Simulation summary

crystal & space group & theory & result \\
\hline
AuLaCa2Ba & P4/mmm, no. 123 & r²SCAN & electric field gradient V_zz at Ba 1.37 ×10²¹ V/m²; EFG asymmetry parameter η at the Ba site 0.00; magnitude of e²qQ/h at the Ba site 7.81 MHz; Ba NQR frequency ν_NQR (highest line) 3.91 MHz; electric field gradient V_zz at Ca -5.04 ×10²¹ V/m²; EFG asymmetry parameter η at the Ca site 0.09 \\
Al2AgLa2 & C2/m, no. 12 & r²SCAN & average La Bader charge 1.24 e; average Ag Bader charge -1.40 e; average Al Bader charge -0.54 e \\
Sr3Ta6Si4O26 & P-62m & r²SCAN & electron band mass 1.20 m_0 \\
Pd6La2B & R-3m, no. 166 & r²SCAN & stiffness matrix element C11 179 GPa; stiffness matrix element C12 107 GPa; stiffness matrix element C13 97.1 GPa; stiffness matrix element C33 160 GPa; stiffness matrix element C44 25.4 GPa; stiffness matrix element C14 -10.0 GPa \\
MgCoO5P & P-1, no. 2 & r2SCAN+U & effective electron mass in the c direction 2.3 m_0 \\
Sn4Zn3PdSr2 & P-4m2, no. 115 & r²SCAN & bulk resistivity times mean free path along the axis where the product is largest 34.9 ×10⁻¹⁶ Ω m² \\
ScPd2Ga & Fm-3m & r²SCAN & reflectance at 450 nm 34 %; reflectance at 550 nm 33 %; reflectance at 633 nm 58 %; reflectance at 650 nm 62 % \\
CoPbNa2O4 & I-4, no. 82 & r2SCAN+U shifted to the HSE06 gap & refractive index n (λ → ∞) 2.15; optical permittivity ε_opt 4.63; real part of the complex refractive index at 589 nm 2.33; long-wavelength birefringence 0.045; optical anisotropy Δn (589 nm) 0.438; photon energy hν at the 1 per micron onset of direct absorption 1.24 eV \\
In2Au2Ag7 & C2/m, no. 12 & r²SCAN & mean Ag Bader volume 18.2 Å3; mean Au Bader volume 21.6 Å3; mean In Bader volume 18.9 Å3 \\
UTl2RbI6 & R3, no. 146 & HSE & maximum magnitude of the atomic-sphere moment μ(U) 2.86 μ_B \\
Ba4TeAt4 & C2/m, no. 12 & r2SCAN+rVV10 & plasma energy ħω_p 2.26 eV; rms electron group velocity at E_F 4.35 ×10⁵ m/s; figure of merit ρ_0λ 45.0 ×10⁻¹⁶ Ω m²; lowest free-carrier plasma energy 1.41 eV; max. plasma freq. 2.79 eV; resistivity × MFP along the best axis 30.4 ×10⁻¹⁶ Ω m² \\
RbGdMgTe3 & Cmcm & HSE & calculated smallest direct band-gap energy E_g,dir 2.47 eV; calculated SOC-corrected band gap 2.03 eV \\
Au4Ge2Bi3 & P-1 & r²SCAN & mean Au Bader volume 23.8 Å3; mean Ge Bader volume 17.5 Å3; mean Bi Bader volume 25.3 Å3 \\
ErCuS2 & Pnma & r2SCAN shifted to the HSE06 gap & refractive index n (λ → ∞) 2.58; optical permittivity ε_opt 6.65; real part of the complex refractive index at 589 nm 2.78; long-wavelength birefringence 0.119; optical anisotropy Δn (589 nm) 0.178; photon energy hν at the 1 per micron onset of direct absorption 2.97 eV \\
TiUCdO6 & P-31c, no. 163 & r²SCAN & electron occupation of the 3d subshell per titanium atom 1.9; band center ε_3d − E_VBM of occupied Ti states -2.90 eV; electron occupation of the 2p subshell per oxygen atom 4.7; band center ε_2p − E_VBM of occupied O states -2.24 eV \\
Ba4Bi3O10 & I4/mmm & r²SCAN & spectral position of the reflectivity minimum 680 nm; reflectivity at the dip 1 % \\